First-principles data

LAK ΔSCF on r2SCAN geometries run on amorphous indium gallium oxide with an atomic In:Ga ratio of 1:5, Ga atom (with a share of the trapped electrons; neighbours O at 1.87 and 1.92 Å; H at 1.69 Å; nearest metal Ga at 2.47 Å; 1.69 Å from the defect) at an O vacancy with one H 2.8 Å away (charge -1; as H on metal; the missing O was bonded to 3 Ga; the metals nearest to the vacant site are Ga at 1.5 Å, Ga at 1.7 Å, Ga at 2.2 Å, Ga at 3.2 Å and Ga at 3.3 Å) (remark: not checked against measurements; a learned potential made the glass; metals trap two of the electrons, and in HSE06 such forms are almost never as stable as charge +1; without the cell's charged background, about 0.2 eV higher per unit of positive charge) finished: Ga 2p core-level binding energy shift relative to the Ga average in the defect-free film = -0.50 eV